Computed values

We ran DFT-HSE06 on triclinic K2(NO2)(NO3) [#1] and found that its calculated VBM–CBM gap is 4.3 eV. When a H interstitial defect in hexagonal Nb5N6 [#193] is calculated with DFT-r2SCAN, the E_bind (single H interstitial) is -0.62 eV, the partial atomic volume of a single added H atom is 2.3 Å3 and the net cell magnetic moment change ΔM for one added H atom is 0.00 μ_B. When the (0001) surface plane of hexagonal Sr3Mg16 [#194] is calculated with DFT-r2SCAN (remark: on the Sr3Mg4 side of (0001), next to Mg and Sr), the energy of dissociatively adsorbed H2 with adjacent fragments, using the r²SCAN functional is -1.42 eV. We ran r2SCAN+rVV10 on In2Te5(I) [Cc] and found that its ΔHf is -0.3 eV atom⁻¹. Measurements on In2Te5 (phase not stated) find a formation enthalpy of -175.3 kJ/mol, or -0.2596 eV/atom (298.15 K). When monoclinic Hf5TiC5 [#12] is calculated with DFT-r2SCAN, the magnetic moment is 0.0 Bohr magnetons per atom. We ran r2SCAN+rVV10 on a neutral Se vacancy in monoclinic AgCd2AlSe2S2 [#8] and found that its change in net spin moment caused by a single vacancy is 0.00 μ_B. When Cu3SbS4 [Pmn21] is calculated with DFT-r2SCAN, the shear elastic modulus is 31 GPa and the Young's modulus is 83 GPa. We ran the study of a defect (r2SCAN, against HSE06's band edges) on a Cd atom occupying a Ga lattice site in cubic GaAl3P4 [#215] and found that its ΔEf of the defect at midgap under optimal growth conditions for its formation is 0.53 eV. We ran r2SCAN+rVV10 on monoclinic Rb3GdBr6 [#5] and found that its bulk modulus K is 8 GPa. When orthorhombic Zr3O3N2 [#63] is calculated with evGW0 from r2SCAN, the lowest direct quasiparticle bandgap at the evGW₀ level is 4.76 eV. We ran DFT-r2SCAN on trigonal Ti6ON [#163] and found that its magnetic moment is 0.0 Bohr magnetons per atom. We ran DFT-r2SCAN on 2H-NbS2 [#194] (no spin) and found that its average volume per atom is 20 Å^3/atom. When orthorhombic ZrCoNi [#74] is calculated with DFT-r2SCAN, the magnetic moment is 0.0 Bohr magnetons per atom. We ran r2SCAN+rVV10 on the (10-12) surface plane of trigonal CaZrNi2As2 [#164] (no spin) and found that its work function Φ is 3.7 eV. We ran DFT-r2SCAN on the (10-10) surface of Hf3Se4 [P63/m] and found that its r2SCAN-calculated hydrogen adsorption energy ΔE_H is -1.49 eV. When the (11-20) surface plane of hexagonal Ta4Cu3 [#191] is calculated with DFT-r2SCAN, the γ_surf is 2.7 J/m².